Calculated properties

a free-standing (110) film of 4 cation layers cut from tetragonal (P42/nmc) HfO2, indexed on a 3.6 × 3.6 × 5.2 Å cell, bare, held to its symmetry by r²SCAN on r²SCAN+rVV10 geometries (remark: not checked against measurements) → ΔE_bulk of the parent phase relative to the m-phase (P21/c) 147.5 meV per cation
vacuum-separated Hf0.5Zr0.5O2 (111) slab containing 3 cation planes and constructed from the non-centrosymmetric orthorhombic structure (space group Pca2_1), P ∥ c, alternating Hf/Zr planes, 4 H2O(ads)/45 Å² on each face by HSE06 on r²SCAN+rVV10 geometries (remark: not checked against measurements) → ΔE_bulk of the parent phase relative to the m-phase (P21/c) 66.5 meV per cation